Formula  Symmetry  Case  Functional  Result
SrHfRu4Si4  C2/m  -0.8% biaxial strain in the (010) plane  DFT (PBEsol)  longest distance from Hf to its first shell of neighbours 3.465 Å; strain normal to the (010) plane 0.726 %
intermetallic LiHfZr₂  Pmm2  -  DFT (PBEsol)  longest distance from Hf to its first shell of neighbours 3.219 Å
NbHf3O8  P2/m  +2% uniaxial strain along [010]  r2SCAN meta-GGA  longest distance from Hf to its first shell of neighbours 2.100 Å; mean transverse strain -0.660 %
Pb₂HfTiO₆ (lead hafnium titanium oxide)  Pmm2  (001) biaxial strain, ε = +1.6%  DFT (PBEsol)  longest distance from Hf to its first shell of neighbours 2.142 Å; strain normal to the (001) plane -1.631 %
HfTi₃O₈ (hafnium titanium oxide)  Pm  (001) biaxial strain, ε = +2%  DFT (PBEsol)  longest distance from Hf to its first shell of neighbours 2.095 Å; strain normal to the (001) plane -2.635 %
Hf3TiN4  C2/m  +0.75% biaxial strain in the (010) plane  DFT (PBE)  longest distance from Hf to its first shell of neighbours 2.315 Å; strain normal to the (010) plane -0.494 %
Pb2Hf2N3F3  Pmmm  at 12 GPa  DFT (PBE)  longest distance from Hf to its first shell of neighbours 2.247 Å; change in volume -7.981 %
TiHf₂NbO₈ (titanium hafnium niobium oxide)  Pmmm  (100) biaxial strain, ε = +1.2%  DFT (PBEsol)  longest distance from Hf to its first shell of neighbours 2.082 Å; strain normal to the (100) plane -0.854 %
intermetallic CaHfCo₅Ni₅  Cmm2  uniaxial strain ∥ [010]: -2.4%  DFT-LDA  longest distance from Hf to its first shell of neighbours 3.033 Å; mean transverse strain 0.782 %
Hf₂ZrTiO₈ (hafnium zirconium titanium oxide)  Pm  (001) biaxial strain, ε = +3%  DFT (PBEsol)  longest distance from Hf to its first shell of neighbours 2.391 Å; strain normal to the (001) plane -3.685 %
HfMo₂N₃ (hafnium molybdenum nitride)  C2/m  uniaxial strain ∥ [010]: +1.6%  r2SCAN meta-GGA  longest distance from Hf to its first shell of neighbours 2.281 Å; mean transverse strain -0.375 %
HfTi4N5  Immm  at 4 GPa  DFT (PBE)  longest distance from Hf to its first shell of neighbours 2.197 Å; change in volume -1.438 %
Hf₃ZrSe₈ (hafnium zirconium selenide)  C2/m  (100) biaxial strain, ε = -2%  r2SCAN+D3(BJ)  longest distance from Hf to its first shell of neighbours 2.649 Å; strain normal to the (100) plane 0.857 %
Ti₂TaHfSi₄ (titanium tantalum hafnium silicide)  Pmmm  -  DFT (PBEsol)  longest distance from Hf to its first shell of neighbours 2.931 Å
HfNbTi2O8  Cm  +0.8% biaxial strain in the (100) plane  DFT (PBEsol)  longest distance from Hf to its first shell of neighbours 2.256 Å; strain normal to the (100) plane -0.910 %
HfZrO₄ (hafnium zirconium oxide)  Pmmn  uniaxial strain ∥ [100]: -0.5%  DFT (PBE)  longest distance from Hf to its first shell of neighbours 2.070 Å; mean transverse strain 0.177 %
KBiHf₂O₆ (potassium bismuth hafnium oxide)  Pmm2  uniaxial strain ∥ [010]: -1.5%  r2SCAN meta-GGA  longest distance from Hf to its first shell of neighbours 2.190 Å; mean transverse strain 0.422 %
HfZrTi2O8  Pm  -1% uniaxial strain along [001]  DFT (PBE)  longest distance from Hf to its first shell of neighbours 2.134 Å; mean transverse strain 0.518 %
HfTiN2  Pmmn  +1.5% biaxial strain in the (001) plane  DFT (PBE)  longest distance from Hf to its first shell of neighbours 2.263 Å; strain normal to the (001) plane -0.913 %
CaHf₂O₅ (calcium hafnium oxide)  Cmcm  (001) biaxial strain, ε = +1.5%  r2SCAN meta-GGA  longest distance from Hf to its first shell of neighbours 2.303 Å; strain normal to the (001) plane -1.163 %
intermetallic YHf₂Zr  Pmm2  -  DFT (PBEsol)  longest distance from Hf to its first shell of neighbours 3.397 Å
Hf₃ZrN₂ (hafnium zirconium nitride)  Amm2  uniaxial strain ∥ [001]: -1.2%  DFT (PBEsol)  longest distance from Hf to its first shell of neighbours 2.233 Å; mean transverse strain 0.279 %
HfWO₅ (hafnium tungsten oxide)  Pmn2₁  (010) biaxial strain, ε = -2%  DFT (PBE)  longest distance from Hf to its first shell of neighbours 2.051 Å; strain normal to the (010) plane 0.987 %
HfZr2Ti2N5  Immm  +0.5% biaxial strain in the (001) plane  DFT (PBEsol)  longest distance from Hf to its first shell of neighbours 2.224 Å; strain normal to the (001) plane -0.331 %